r2SCAN+rVV10 gives a freestanding (100)-oriented Hf0.5Zr0.5O2 thin film 12 cation layers thick, cut from the ferroelectric orthorhombic Pca2_1 phase (polar c axis, layer-by-layer Hf/Zr ordering, no adsorbates) (remark: not checked against measurements) an average cation Bader charge in cation layer 7 (counted from the positive polar surface) of 2.67 e, an average cation Bader charge in cation layer 8 (counted from the positive polar surface) of 2.67 e, an average cation Bader charge in cation layer 9 (counted from the positive polar surface) of 2.67 e, an average cation Bader charge in cation layer 10 (counted from the positive polar surface) of 2.67 e, an average cation Bader charge in cation layer 11 (counted from the positive polar surface) of 2.66 e and an average cation Bader charge in cation layer 12 (counted from the positive polar surface) of 2.59 e.

r2SCAN+rVV10 predicts that a freestanding (001)-oriented HfO2 thin film 8 cation layers thick, cut from the ferroelectric orthorhombic Pca2_1 phase (spontaneous polarization along c, positive termination takes up 1 OH⁻ and negative termination 1 H⁺, both per 26 Å²) (remark: not checked against measurements) has an average cation Bader charge in cation layer 7 (counted from the positive polar surface) of 2.66 e and an average cation Bader charge in cation layer 8 (counted from the positive polar surface) of 2.62 e.

r2SCAN+rVV10 predicts that a freestanding (101)-oriented ZrO2 thin film 8 cation layers thick, cut from the ferroelectric orthorhombic Pca2_1 phase (polar axis along c, 1×2 cell, F⁻ adsorption on the positive face and F-for-O substitution on the negative face, 1 of each per 74 Å² cell) (remark: not checked against measurements) has an average cation Bader charge in cation layer 7 (counted from the positive polar surface) of 2.68 e and an average cation Bader charge in cation layer 8 (counted from the positive polar surface) of 2.62 e.